## GaCl2 [Pnna, #52]
r²SCAN+rVV10 results
theoretical band gap: 3.86 eV

## ZnAl [R-3m]
DFT (r2SCAN) results
theoretical band gap: 0.00 eV

## HgAl2O(BO3)2 [R32]
hybrid DFT (HSE06) results
theoretical band gap: 4.24 eV

## Be4Al5B11O28 [P2, #3]
DD-r²SCANH results
theoretical band gap: 11.29 eV

## NaLuO2 [R-3m, #166]
DD-r²SCANH with spin-orbit coupling results
theoretical band gap: 7.10 eV

## monoclinic Tm2(CN2)3
hybrid DFT (HSE06) results
remark: 4f levels left out
theoretical band gap: 3.66 eV

## Na2Al2Si3O10 [P-1, #2]
an optimally tuned hybrid results
theoretical band gap: 8.80 eV

## PbHgF6 [R-3, #148]
hybrid DFT (HSE06) results
theoretical band gap: 3.11 eV

## KLiWO4 [P63]
hybrid DFT (HSE06) results
theoretical band gap: 6.18 eV

## KNa2BaH5 [C2, #5]
DFT (r2SCAN) results
theoretical band gap: 3.48 eV

## ErScCl6 [R-3, #148]
hybrid DFT (HSE06) results
remark: 4f levels left out
theoretical band gap: 5.11 eV

## Cs2PdI2Cl4 [I4/mmm, #139]
hybrid DFT (HSE06) results
theoretical band gap: 1.52 eV